Task: estimate the r2SCAN ΔSCF result for a Ga atom (with a share of the trapped electrons; neighbours O at 1.87, 1.89 and 1.89 Å; nearest metal Ga at 2.40 Å; 3.89 Å from the defect) at interstitial H (charge -1; as a hydroxyl; nearest metals Ga at 2.6 Å, In at 2.6 Å, In at 2.6 Å, Ga at 3.1 Å and In at 3.2 Å) in indium gallium oxide (amorphous, 1 In per 1 Ga) (remark: not checked against measurements; a learned potential made the glass; it may ionize in a larger cell; metals trap two of the electrons, and in HSE06 such forms are almost never as stable as charge +1; includes a lasting rearrangement of the glass; without the cell's charged background, about 0.2 eV higher per unit of positive charge).
Answer: core-level Ga 2p binding-energy shift (relative to its element's mean in the defect-free film) -0.97 eV

Task: estimate the r2SCAN+rVV10//rev-vdW-DF2 result for O2* → 2 O* on PF3-precovered Rh(111) (3.0 PF3/nm²) (in-plane cell area 1.01 nm²) (remark: the same calculation in rev-vdW-DF2 missed its lab check on clean surfaces' barriers; any barrier to entering the layer is left out; the slab's lower magnetic state isn't used).
Answer: energy of the transition state relative to the gas-phase reactant -1.56 eV

Q: What does ωB97X-D3(BJ) give for the insertion reaction B(CH3)3 + SiCl2 → CH3B(CH3)SiCl2CH3 in the gas phase?
A: The B-C distance (reacting bond in the first reactant) is 1.58 Å, the B-C Mayer bond order (reacting bond in the first reactant) is 1.19 and the Hirshfeld charge on the B in the first reactant is 0.20 e.

Task: estimate the DFT (r2SCAN) result for AlN (wurtzite), Ga content 12.5% and Y content 12.5% of cation sites (fully relaxed, one Al36Ga6Y6N48 SQS, uniform switching through the layered hexagonal (P6_3/mmc) structure) (remark: the same calculation in r2SCAN+rVV10 missed its lab check; real films switch at far lower fields).
Answer: intrinsic coercive field from the path's steepest slope (forward) 30.1 MV/cm and intrinsic coercive field from the path's steepest slope (backward) 30.2 MV/cm